Simulation summary

the V-Ga compound VGa [Cmcm] was studied in RPA@r2SCAN (remark: doubtful: it includes the strain energy of another functional's geometry), where its ΔE_f equals -0.20 eV/atom.
ordered YAgZr₀.₅Ti₀.₅S₄ [C2/m] was studied in SCAN+rVV10, where its ΔE_f equals -1.64 eV/atom.
the Ba-Au-Bi compound BaAu₂Bi₄ [Cmmm] was studied in rMS-RPBEl (remark: doubtful: it includes the strain energy of another functional's geometry), where its ΔE_f equals -0.35 eV/atom.
strontium cobalt niobium oxide (Sr₂CoNbO₆) [Fm-3m] was studied in LDA, where its ΔE_f equals -2.89 eV/atom.
Within HSE06, ordered Mg₀.₄Hg₀.₄Zn₀.₂Te [R3m] is found to have a ΔE_f of -0.63 eV/atom.
MoTaSeTe3 [P3m1] was studied in SevenNet-l3i5 (machine-learned potential) (remark: doubtful: it includes the strain energy of another functional's geometry), where its ΔE_f equals -0.43 eV/atom.
Cd3Be2S5 [Imm2] was studied in r2SCAN, where its ΔE_f equals -0.90 eV/atom.
Within vdW-DF2, the Cr-Pt compound CrPt₇ [Fm-3m] (remark: doubtful: it includes the strain energy of another functional's geometry) is found to have a ΔE_f of 0.03 eV/atom.